Calculated properties

When B on Si's site next to interstitial H in β-Si3N4 in P63/m (in its lowest form at each charge) is calculated with DD-r2SCAN (remark: not checked against measurements), the relaxation volume (charge 0) is -1.4 Å³, the slope of the formation energy with tensile biaxial strain in the (001) plane (charge 0) is -71 meV/%, the slope of the formation energy with tensile strain under uniaxial stress along [100] (charge 0, minimum over orientations) is -63 meV/% and the slope of the formation energy with tensile strain under uniaxial stress along [100] (charge 0, maximum over orientations) is 47 meV/%.